Computed values

We ran r²SCAN on BaSi₆N₈O in Imm2, orthorhombic (-2.4% biaxial strain in the (001) plane) and found that its strain energy per atom is 19.82 meV atom⁻¹ and its average in-plane normal stress (+ tensile, − compressive) is -11.39 GPa. We ran SevenNet-0 (machine-learned potential) on HfGeSe₄ in I4₁/a, tetragonal (+1.2% uniaxial strain along [100]) and found that its strain energy per atom is 0.635 meV atom⁻¹ and its uniaxial stress σ (positive in tension) is 0.749 GPa.